Computed values

According to HSE06, Ag3AuCa2Ge2S4Se4 [P2] (remark: doubtful: the cell and its end members may not have kept one structure) has a mixing energy relative to CaAu2GeS2Se2 and CaAg2GeS2Se2 in the C2 structure of 5.006 meV per atom.